Calculated properties

When Ba<sub>5</sub>Sb<sub>2</sub>O<sub>9</sub>(O<sub>2</sub>) in No. 15 is calculated with r2SCAN meta-GGA, the electron density of states mass is 0.99 m_e, the effective density of conduction states at 300 K is 2.5e+19 per cm³, the distance to the next conduction band is 0.20 eV, the hole mass is 5.3 m_e, the hole density of states mass is 6.1 m_e and the effective density of valence states at 300 K is 3.8e+20 per cm³.

When Rb<sub>4</sub>RuH<sub>6</sub> in No. 167 is calculated with r2SCAN meta-GGA, the electron density of states mass is 0.55 m_e, the effective density of conduction states at 300 K is 1e+19 per cm³, the distance to the next conduction band is 0.93 eV, the hole mass is 4.6 m_e, the hole density of states mass is 7.9 m_e and the effective density of valence states at 300 K is 5.6e+20 per cm³.